Simulation summary

TaNbAl6 in P4/mmm (+0.5% biaxial strain in the (001) plane) was studied in TPSS, where its near-Fermi-level density of states (DOS, window half-width ≈ 0.2 eV) equals 0.131 states/eV per atom.
HfNbCN in P3m1 was studied in DFT-PBEsol, where its near-Fermi-level density of states (DOS, window half-width ≈ 0.2 eV) equals 0.174 states/eV per atom and its average vF equals 4.756 10⁵ m/s.
Within DFT-PBEsol, PtAgCu4 in Pm is found to have a near-Fermi-level density of states (DOS, window half-width ≈ 0.2 eV) of 0.291 states/eV per atom.
HfZr in R-3m was studied in DFT-PBE, where its near-Fermi-level density of states (DOS, window half-width ≈ 0.2 eV) equals 1.437 states/eV per atom and its average vF equals 4.710 10⁵ m/s.
Pt3NiGe2Si2 in Pm (+2.4% biaxial strain in the (001) plane, other dimensions held) was studied in DFT-PBE, where its near-Fermi-level density of states (DOS, window half-width ≈ 0.2 eV) equals 0.292 states/eV per atom, its total energy per atom referenced to zero strain equals 17.57 meV/atom and its average in-plane stress (σxx + σyy)/2 (tensile > 0) equals 7.263 GPa.
Within DFT-r2SCAN, a two-dimensional structure of W2VS4Se2 is found to have a near-Fermi-level density of states (DOS, window half-width ≈ 0.2 eV) of 0.213 states/eV per atom, a spin polarization near EF of -17.14 % and a maximum spin magnetic moment on a single atom of 0.743 μ_B.
Within DFT-r2SCAN, Co2Ni2SiGe in P-6m2 is found to have a near-Fermi-level density of states (DOS, window half-width ≈ 0.2 eV) of 0.683 states/eV per atom.
TiVSi4 in Amm2 (+2.4% biaxial strain in the (010) plane) was studied in DFT-PBE, where its near-Fermi-level density of states (DOS, window half-width ≈ 0.2 eV) equals 0.513 states/eV per atom.
Within DFT-r2SCAN, PtHgSi in F-43m is found to have a near-Fermi-level density of states (DOS, window half-width ≈ 0.2 eV) of 0.472 states/eV per atom and an average vF of 8.701 10⁵ m/s.
Within DFT-PBEsol, copper gallium oxide in Cmc21 (at 2.5 GPa) (remark: doubtful) is found to have a near-Fermi-level density of states (DOS, window half-width ≈ 0.2 eV) of 0.110 states/eV per atom.
Within DFT-PBE, Ni2InSb in P21 is found to have a near-Fermi-level density of states (DOS, window half-width ≈ 0.2 eV) of 0.474 states/eV per atom.
Within DFT-PBEsol, Cd3BN3 in P4/mmm (-1% uniaxial strain along [100]) is found to have a near-Fermi-level density of states (DOS, window half-width ≈ 0.2 eV) of 0.079 states/eV per atom, a total energy per atom referenced to zero strain of 0.619 meV/atom and a uniaxial stress σ (positive in tension) of -1.522 GPa.